Task: estimate the r2SCAN+rVV10 result for anatase TiO2 with 1 In for Ti and 1 P for Ti in 16 formula units (lowest arrangement found, stress-free, space group Pm, the ideal anatase cell's axes a ≤ b) (remark: not checked against measurements; the cell is polar, so this may be a frozen ferroelectric's response; includes local shifts around the defects).
Answer: ionic polarization from formal charges 9.2 μC/cm²

Task: estimate the LDA result for RP Ca4Zr3O10 ((001) film at +2% biaxial strain, space group Pc, the ideal Ruddlesden-Popper cell's axes a ≤ b) (remark: not checked against measurements; the Ruddlesden-Popper cell can't hold tilts that may lower it).
Answer: ionic polarization from formal charges 23.8 μC/cm²

Q: What does LDA give for BaTiO3 (perovskite, 8 f.u. cell, 1 Cd in place of Ba) (stress-free, space group Amm2, pseudocubic axes a ≤ b ≤ c) (remark: not checked against measurements; functionals give different space groups; the cell is polar, so this may be a frozen ferroelectric's response; one mode may be slightly unstable; includes local shifts around the defects)?
A: The ionic polarization from formal charges is 24.0 μC/cm².

Q: What does r2SCAN+rVV10 give for layered perovskite Sr5Ti4O13 (Ruddlesden-Popper) with 1 La in place of Sr and 1 Sc in place of Ti for every 2 formula units (lowest-energy arrangement found, stress-free, space group P1, axes of the ideal Ruddlesden-Popper cell with a ≤ b) (remark: not checked against measurements; the cell is polar, so this may be a frozen ferroelectric's response; includes local shifts around the defects)?
A: The ionic polarization from formal charges is 3.3 μC/cm².

Q: What does PBEsol give for rutile TiO2 with 2 Sc for Ti and 1 O vacancy in 24 formula units (lowest arrangement found, stress-free, space group P1, the ideal rutile cell's axes a ≤ b) (remark: not checked against measurements; the cell is polar, so this may be a frozen ferroelectric's response; undoped rutile TiO2 comes out much too soft; includes local shifts around the defects)?
A: The ionic polarization from formal charges is 2.0 μC/cm².

Task: estimate the LDA result for BaZrO3 perovskite, Ba site shared with 1 Bi and 1 K per 8 formula units (lowest-energy ordering sampled, stress-free Pm structure, pseudocubic axes labeled so that a ≤ b ≤ c) (remark: not checked against measurements; the cell is polar, so this may be a frozen ferroelectric's response; includes local shifts around the defects).
Answer: ionic polarization from formal charges 15.9 μC/cm²

Task: estimate the PBEsol result for PbTiO3 (perovskite, 8 f.u. cell, 6 Zr in place of Ti) (1 SQS, stress = 0, SG Cc, pseudocubic a ≤ b ≤ c) (remark: not checked against measurements; the cell is polar, so this may be a frozen ferroelectric's response; includes local shifts around the defects).
Answer: ionic polarization from formal charges 43.0 μC/cm²

Task: estimate the r2SCAN+rVV10 result for rutile-phase TiO2 containing 2 Al in place of Ti and 1 vacant O site per 8 formula units (most stable candidate in the search, (101) layer of P1 symmetry locked in plane to the IrO2 lattice, rutile prototype axes) (remark: not checked against measurements; the film keeps a shear from its dopants' order; undoped rutile TiO2 comes out much too soft; includes local shifts around the defects).
Answer: ionic polarization from formal charges 12.3 μC/cm²

Q: What does r2SCAN+rVV10 give for Pb-doped Sr4Ti3O10 (Ruddlesden-Popper phase, 1 Sr replaced per 2 formula units) (relaxed to zero stress, space group P1, axes of the undistorted Ruddlesden-Popper cell, a ≤ b) (remark: not checked against measurements; the cell is polar, so this may be a frozen ferroelectric's response; includes local shifts around the defects)?
A: The ionic polarization from formal charges is 5.9 μC/cm².

Task: estimate the LDA result for perovskite CaTiO3 with 2 In for Ti and 1 O vacancy in 8 formula units (lowest arrangement found, stress-free, space group P1, pseudocubic axes a ≤ b ≤ c) (remark: not checked against measurements; the cell is polar, so this may be a frozen ferroelectric's response; includes local shifts around the defects).
Answer: ionic polarization from formal charges 7.3 μC/cm²

Task: estimate the LDA result for perovskite-structured PbTiO3 ((111) film, +2% equibiaxial in-plane strain, Cm phase, pseudocubic axes labelled so that a ≤ b ≤ c) (remark: not checked against measurements; the cell is polar, so this may be a frozen ferroelectric's response).
Answer: ionic polarization from formal charges 48.6 μC/cm²

Task: estimate the LDA result for CaTiO3 (perovskite, 8 f.u. cell, 1 C in place of Ti) (σ = 0, P1, pseudocubic axes sorted a ≤ b ≤ c) (remark: not checked against measurements; the cell is polar, so this may be a frozen ferroelectric's response; includes local shifts around the defects).
Answer: ionic polarization from formal charges 26.3 μC/cm²

Q: What does r2SCAN+rVV10 give for a perovskite SrTiO3 supercell of 8 formula units with 1 Sr replaced by Bi and another 1 by Na (stress-free P1 cell, most stable ordering found, pseudocubic frame with a ≤ b ≤ c) (remark: not checked against measurements; functionals give different space groups; the cell is polar, so this may be a frozen ferroelectric's response; omits the quantum motion that keeps real SrTiO3 non-polar; includes local shifts around the defects)?
A: The ionic polarization from formal charges is 23.1 μC/cm².

Q: What does LDA give for perovskite RbNbO3 (stress-free, space group Amm2, pseudocubic axes a ≤ b ≤ c) (remark: not checked against measurements; the perovskite cell is probably only metastable; the soft mode is very sensitive to the pseudopotentials; the structure is a saddle, not a minimum)?
A: The ionic polarization from formal charges is 24.1 μC/cm².

Q: What does PBEsol give for perovskite SrZrO3 with 2 La for Sr and 1 Sr vacancy in 8 formula units (lowest arrangement found, stress-free, space group Pm, pseudocubic axes a ≤ b ≤ c) (remark: not checked against measurements; the cell is polar, so this may be a frozen ferroelectric's response; includes local shifts around the defects)?
A: The ionic polarization from formal charges is 4.4 μC/cm².

Task: estimate the r2SCAN+rVV10 result for rutile-structured TiO2 with 2 indium substituted for titanium and 2 interstitially incorporated hydrogen per 8 formula units (most favorable arrangement found, cell and ions relaxed, space group Pm, axes referred to ideal rutile, a ≤ b) (remark: not checked against measurements; another form of the cell is lower in this method; the cell is polar, so this may be a frozen ferroelectric's response; undoped rutile TiO2 comes out much too soft; includes local shifts around the defects).
Answer: ionic polarization from formal charges 4.4 μC/cm²

Task: estimate the PBEsol result for SrTiO3 (perovskite, 8 f.u. cell, 4 Pb in place of Sr) (unstressed P42mc structure, one quasi-random configuration, a ≤ b ≤ c in pseudocubic notation) (remark: not checked against measurements; the cell is polar, so this may be a frozen ferroelectric's response; omits the quantum motion that keeps real SrTiO3 non-polar; includes local shifts around the defects).
Answer: ionic polarization from formal charges 37.5 μC/cm²

Q: What does r2SCAN+rVV10 give for rutile-structured TiO2 with 1 gadolinium substituted for titanium and 1 interstitially incorporated hydrogen per 16 formula units (lowest-energy arrangement identified, zero stress, space group P1, ideal rutile cell setting with a ≤ b) (remark: not checked against measurements; the rutile cell can't hold a distortion that may lower it; the cell is polar, so this may be a frozen ferroelectric's response; undoped rutile TiO2 comes out much too soft; includes local shifts around the defects)?
A: The ionic polarization from formal charges is 8.9 μC/cm².

Q: What does PBEsol give for Ruddlesden-Popper Sr5Ti4O13 with 1 Ca for Sr in 2 formula units (stress-free, space group P1, the ideal Ruddlesden-Popper cell's axes a ≤ b) (remark: not checked against measurements; the cell is polar, so this may be a frozen ferroelectric's response; includes local shifts around the defects)?
A: The ionic polarization from formal charges is 3.3 μC/cm².

Q: What does PBEsol give for a perovskite BaTiO3 supercell of 8 formula units with 1 Ti replaced by In and another 1 by Nb (lowest-energy config. found, stress = 0, SG Cm, pseudocubic a ≤ b ≤ c) (remark: not checked against measurements; the cell is polar, so this may be a frozen ferroelectric's response; includes local shifts around the defects)?
A: The ionic polarization from formal charges is 20.6 μC/cm².

Q: What does r2SCAN+rVV10 give for layered perovskite Sr4Ti3O10 (Ruddlesden-Popper) with 1 La in place of Sr and 1 Sc in place of Ti for every 2 formula units (lowest-energy arrangement found, stress-free, space group P1, axes of the ideal Ruddlesden-Popper cell with a ≤ b) (remark: not checked against measurements; the Ruddlesden-Popper cell can't hold tilts that may lower it; the cell is polar, so this may be a frozen ferroelectric's response; includes local shifts around the defects)?
A: The ionic polarization from formal charges is 4.6 μC/cm².

Q: What does PBEsol give for CaTiO3 (perovskite, 8 f.u. cell, 6 Pb in place of Ca) (single quasirandom supercell optimized at zero stress, Pmm2, pseudocubic axes ordered a ≤ b ≤ c) (remark: not checked against measurements; functionals give different forms of the perovskite cell; the cell is polar, so this may be a frozen ferroelectric's response; includes local shifts around the defects)?
A: The ionic polarization from formal charges is 76.4 μC/cm².